Calculated properties

Q: What does HSE06 hybrid DFT give for a complex of a N vacancy defect and a Ga vacancy defect in hexagonal GaN (Q = +3, S = 3/2, point group ~Cs) (remark: a state with opposed spins is lower; the ground state is unsure)?
A: The N↑ − N↓ summed over all Ga atoms is -0.03 electrons and the N↑ − N↓ summed over all N atoms is 3.03 electrons.

Q: What does HSE06 hybrid DFT give for a complex of an O vacancy defect and Ga-site Mg in β-Ga2O3 [C2/m, no. 12] (spin-1/2 center with net charge 0 and roughly C1 symmetry, on the oxygen site surrounded by 3 Ga at 1.91 Å on average and the gallium site surrounded by 6 O at 2.00 Å on average) (remark: this charge is never the stable one)?
A: The N↑ − N↓ summed over all Ga atoms is 0.60 electrons, the N↑ − N↓ summed over all Mg atoms is 0.06 electrons and the N↑ − N↓ summed over all O atoms is 0.34 electrons.